Q: What does ωB97M-V//ωB97X-D3(BJ) give for the gas-phase dissociative ionization e⁻ + CH2=CMeCOOMe → CH3C(CH2)CO2 + CH3⁺ + 2 e⁻ (parent molecule: methyl methacrylate)?
A: The thermochemical onset at 0 K is 13.50 eV.

Q: What does LAK on r2SCAN geometries give for a Ga atom (neighbours O at 1.83, 1.84 and 1.92 Å; H at 1.55 Å; nearest metal Ga at 3.03 Å; 1.55 Å from the defect) at an O vacancy holding one H (charge 0; as H on metal; the missing O was bonded to 3 Ga; nearest metals Ga at 1.9 Å, Ga at 1.9 Å, Ga at 2.0 Å, Ga at 3.6 Å and Zn at 3.7 Å) in amorphous gallium-zinc oxide (5:1 Ga:Zn) (remark: not checked against measurements; a learned potential made the glass; the isotropic part lacks core polarization; this form is never the stable one in HSE06)?
A: The ⁶⁹Ga isotropic hyperfine coupling constant is 204 MHz, the smallest-magnitude ⁶⁹Ga A-tensor principal value is 191 MHz, the ⁶⁹Ga hyperfine coupling A$_{yy}$ (intermediate-magnitude principal value) is 192 MHz and the ⁶⁹Ga hyperfine principal value (largest in magnitude) is 228 MHz.

Task: estimate the PBE0-D3(BJ)//ωB97X-D3(BJ) result for the reaction Nb(O)H3(g) → Nb(O)H2(g) + H(g) (remark: not checked against measurements).
Answer: D_0 2.79 eV

Q: What does LAK on r2SCAN geometries give for an O atom (bonded to 1 In and 3 Zn; 3.91 Å from the defect) at interstitial H (charge +1; as a hydroxyl; nearest metals Zn at 2.4 Å, Zn at 2.4 Å, Zn at 2.4 Å, Zn at 2.5 Å and Zn at 2.5 Å) in amorphous indium-zinc oxide (1:5 In:Zn) (remark: such values missed their lab check; a learned potential made the glass)?
A: The ¹⁷O quadrupolar coupling constant C_Q is 2.22 MHz.

Task: estimate the r2SCAN+rVV10 result for the reaction PhCOOH → C7H5O2* + H* (by C-H scission; PhCOOH = benzoic acid) on bare Cu(111) surface (0.88 nm² supercell).
Answer: C–H separation at the saddle point for the bond that breaks 1.70 angstrom and lower bound on the imaginary frequency of the transition state 1020 1/cm

Task: estimate the PBE0-D3(BJ)//ωB97X-D3(BJ) result for the gas-phase dissociative electron attachment e⁻ + Rh(EtCp)2 → Rh(EtCp)⁻ + EtCp (remark: not checked against measurements).
Answer: thermochemical onset at 0 K 3.14 eV

Q: What does transition-state theory on rev-vdW-DF2//r2SCAN+rVV10 give for the reaction PH2(tBu) → C4H10P* + H* (by P-H scission, with the H going to the surface's O, opening one of the surface's Si-O bonds; PH2(tBu) = (tert-butyl)phosphine) on SiOCH model surface of methylated a-SiO$_2$ (2.8 Si-CH$_3$/nm², 1.4 OH/nm²) (surface cell area 1.45 nm², p = 10 Pa) (remark: this method missed its lab check on sticking probabilities; one patch of a glass that a learned potential made; the product can fall back, so it assumes a further step that takes 1 s; the slab may have a lower form; with estimated vibrations)?
A: The log10 of the net rate per site in s⁻¹ at 150 °C, ignoring competing reactions is -33.3, the log10 of the net rate per site in s⁻¹ at 250 °C, ignoring competing reactions is -29.7, the log10 of the net rate per site in s⁻¹ at 350 °C, ignoring competing reactions is -27.2 and the log10 of the net rate per site in s⁻¹ at 450 °C, ignoring competing reactions is -25.4.

Task: estimate the CCSD(T)//ωB97X-D3(BJ) result for the gas-phase DEA reaction MgBr(NH$_2$) + e⁻ → Mg(NH$_2$)⁻ + Br (remark: not checked against measurements).
Answer: thermochemical onset at 0 K 3.14 eV

Task: estimate the transition-state theory on rev-vdW-DF2//r2SCAN+rVV10 result for MoCl5 adsorbed on a full inhibitor layer of butylphosphonic acid (bound by BuPO3H2 → PC4H10O3* + ½ H2; 5.7 per nm²), less one molecule per cell, on bare Ru(0001) surface (surface cell area 1.57 nm², p = 10 Pa) (remark: not checked against measurements; each molecule is taken to wait as the bound ion; the adsorbed precursor is ionized, so this holds only at about one per cell; the reference layer relaxed to a lower form; with estimated vibrations).
Answer: log10(θ) at adsorption-desorption equilibrium for the intact molecule, 400 °C, reactions ignored -1.3

Q: What does LAK on r2SCAN geometries give for an In atom (bonded to 6 O at 2.10 to 2.47 Å) in a-In–Ga–Zn–O with cation ratio In:Ga:Zn = 1:3:2 (quenched structure 1, no defects) (remark: such values missed their lab check, which had only other elements; a learned potential made the glass; the sign means little, as η is near 1)?
A: The ¹¹⁵In NQCC (C_Q) is 196 MHz.

Task: estimate the ωB97X-D3(BJ) result for gaseous Si(NMe2)3(NEtMe) (name: tris(dimethylamino)(ethylmethylamino)silane).
Answer: Si–N interatomic distance (central atom to ligand) 1.721 angstrom, narrowest N–Si–N angle 104 ° and ∠(N–Si–N)_max 112 °

Q: What does rev-vdW-DF2 give for CH2NH2 adsorbed on Si-terminated Mo3Si(110) (remark: this method missed its lab check)?
A: The ΔE$_f$ (vs. CH$_4$(g), NH$_3$(g), H$_2$(g)) is 0.24 eV.

Task: estimate the DFT-r2SCAN result for Ta-site Ag in amorphous Ta$_{50}$C$_{25}$N$_{25}$ (sample mean, one value per site) (remark: not checked against measurements; a learned potential made the glass).
Answer: E$_{sub}$ (vs. bulk Ag and bulk Ta) 2.87 eV

Task: estimate the DFT-r2SCAN result for the Σ3 (22-1)/(001)[1-10] asymmetric tilt grain boundary in fluorite CoSi2 (remark: not checked against measurements; a lower structure may exist).
Answer: grain-boundary energy γ$_{GB}$ 0.881 J/m2 and area-normalized excess volume 0.11 angstrom

Task: estimate the ωB97M-V//ωB97X-D3(BJ) result for the gas-phase dissociation YCl3(C2H4)⁻ → YCl2(C2H4) + Cl⁻ (remark: not checked against measurements).
Answer: dissociation energy D_0 3.09 eV

Q: What does ωB97M-V//ωB97X-D3(BJ) give for the gas-phase dissociative ionization e⁻ + SiCpF3 → SiCpF2⁺ (rearranged) + F + 2 e⁻ (remark: not checked against measurements)?
A: The thermochemical onset at 0 K is 13.54 eV.

Task: estimate the PBE0-D3(BJ)//ωB97X-D3(BJ) result for the gas-phase dissociative ionization e⁻ + Si(NMe2)(OH) → Si(NMe2) + OH⁺ + 2 e⁻ (remark: not checked against measurements).
Answer: thermochemical onset at 0 K 17.90 eV

Task: estimate the ωB97M-V//ωB97X-D3(BJ) result for cleavage of the Si(NH$_3$)–Cl bond in gas-phase SiCl(NH$_3$) (remark: not checked against measurements).
Answer: D_0 4.40 eV

Q: What does DFT-r2SCAN give for $\mathrm{P_{Al}}$ in sapphire (aluminium oxide) (q = -4)?
A: The Q_O (Bader, single atom at r = 2.7 Å from the defect centre) is -1.65 e, the average net Bader charge of 2 oxygen atoms at a distance of 2.8 Å from the defect centre is -1.69 e, the Q_O (Bader, single atom at r = 2.9 Å from the defect centre) is -1.65 e, the Q_Al (Bader, single atom at r = 2.9 Å from the defect centre) is 2.50 e, the Q_Al (Bader, single atom at r = 3.0 Å from the defect centre) is 2.51 e and the average net Bader charge of 2 oxygen atoms at a distance of 3.0 Å from the defect centre is -1.67 e.

Q: What does B3LYP-D4/C-PCM with no outer waters give for aqueous [SeO4]²⁻ (tetrahedral, singlet)?
A: The r(Se-oxo) is 1.664 angstrom.

Task: estimate the DFT-HSE06 result for $\mathrm{V_{Si}}$-mediated $\mathrm{P_{Si}}$ diffusion in 4H-carborundum (path: the lowest for long-range travel within one plane, charge -2) (remark: a rival form or path lies close; not checked against measurements).
Answer: volume of migration, defined as +∂E$_m$/∂p -2.1 Å3

Task: estimate the DFT-r2SCAN result for polar orthorhombic (Pca21) ZrO2 with Ga on 3.12% of the cation sites and F on 1.56% of the anion sites (stress-free, one quasi-random Zr31GaO63F cell) (remark: not checked against measurements).
Answer: mean high-frequency relative permittivity 4.98

Task: estimate the DFT-r2SCAN result for the 14 non-hydroxyl O atoms (those within 4 Å of the defect) at interstitial H (charge +1; as a hydroxyl; nearest metals Zn at 2.2 Å, Zn at 2.4 Å, In at 2.5 Å, Ga at 2.7 Å and Ga at 2.8 Å) in amorphous InGaZnO$_4$ (remark: not checked against measurements; a learned potential made the glass; without the cell's charged background, about 0.2 eV higher per unit of positive charge).
Answer: mean O 1s binding energy shift in the initial-state approximation, relative to the same atoms without the defect 0.06 eV

Q: What does LC-ωPBE-D3(BJ)/SMD//B3LYP-D4 give for Si-O bond breaking by H2O, with assistance from H$_3$PO$_4$, in the water-solvated SiF$_3$-OSiH$_3$ cluster model of SiO$_2$ (associative pathway, 3 additional explicit waters, etchant concentration 1 mol/L) (remark: this method missed its lab check)?
A: The product-complex free energy at 25 °C, referenced to the free reactants is 28.3 kJ/mol.

Task: estimate the r2SCAN+rVV10 result for the band of the Si-H stretch of SiH bonded to three Si (one mode per cell) at the reacting site after the step SiH4(g) → SiH3* + H* (at the two atoms of one dimer (bare Si and bare Si)) on clean 2×1-reconstructed Si(001) surface (cell area 2.4 nm²) (remark: the product may have lower forms).
Answer: average length of the stretching bonds 1.492 angstrom and longitudinal interatomic force constant (Cartesian IFC) of the bond 16.1 eV/Å²

Q: What does optB88-vdW//r2SCAN+rVV10 give for the reaction [C6H5N]H* + Hf(NMe2)4 → [C6H5N]Hf(NMe2)3* + HNMe2 (Hf(NMe2)4 = tetrakis(dimethylamido)hafnium) at a full inhibitor layer of aniline (bound by aniline + OH* → C6H6N* + H2O; 4.2 per nm²) on amorphous HfO$_2$ with 6.7 OH/nm² (1.19 nm² supercell) (remark: not checked against measurements; one patch of a glass that a learned potential made)?
A: The overall reaction energy, separated reactants to separated products is 0.88 eV.

Q: What does r2SCAN-D4/SMD//B3LYP-D4 with 12 explicit outer waters give for the aqueous equilibrium [Cu(H2O)6]²⁺ + HPO4²⁻ ⇌ [Cu(HPO4)(H2O)4] + 2 H2O (ligand, in any protonation state: phosphate) (remark: the same calculation in ωB97M-V/SMD missed its lab check; the method's mean absolute error on like measurements is 1.9 log units)?
A: The decadic logarithm of the complexation constant at 25 °C is 8.2.

Task: estimate the PBE0-D3(BJ)//ωB97X-D3(BJ) result for the gas-phase dissociative electron attachment e⁻ + InHMe → InMe + H⁻ (remark: not checked against measurements).
Answer: thermochemical onset at 0 K 0.79 eV

Q: What does DFT-r2SCAN give for clean RhSi(010) surface (MnP-type structure) (primitive 2D unit cell of the surface) (remark: not checked against measurements)?
A: The proportion of electrons scattered into another band on reflection is 0.30.

Q: What does DFT-r2SCAN give for an O atom (bonded to 2 In and 2 Zn; 3.16 Å from the defect) at an O vacancy (charge 0; the missing O was bonded to 3 In and 1 Zn; nearest metals Zn at 1.5 Å, In at 2.0 Å, In at 2.4 Å, In at 2.7 Å and In at 3.4 Å) in a-In–Ga–Zn–O with cation ratio In:Ga:Zn = 3:1:2 (remark: such values missed their lab check; a learned potential made the glass; includes a lasting rearrangement of the glass)?
A: The ¹⁷O quadrupolar coupling constant C_Q is 1.12 MHz and the electric-field-gradient (EFG) asymmetry η is 0.27.

Task: estimate the ωB97M-V//ωB97X-D3(BJ) result for the gas-phase dissociation GeBr2I⁺ → GeBr2 + I⁺ (remark: not checked against measurements).
Answer: dissociation energy D_0 3.13 eV

Task: estimate the r2SCAN ΔSCF on r2SCAN+rVV10 geometries result for a surface N atom (bonded to H and 2 Si; 0.1 Å below the adsorbate-free surface's top heavy atom) beside reacted HF (split into F (on Si) and H (on N)) on beta-Si$_3$N$_4$ (10$\bar{1}$0) (clean surface) (adsorbed at an areal density of 0.76/nm²) (remark: its lab check passed, but had no case like this; other products may be lower).
Answer: nitrogen 1s ionisation energy referred to the adsorbate-free surface's vacuum level after calibration against a single measured line 403.40 eV, N 1s core-level shift with respect to the substrate line -0.11 eV, N 1s initial-state shift vs. the substrate line -0.60 eV and ΔBE_final(N 1s) vs. substrate peak 0.49 eV